Calculated properties

CGe₆Si₃ (space group R3m)
functional: PET-OMAD-S (machine-learned potential)
average volume per atom: 19.6 Å^3/atom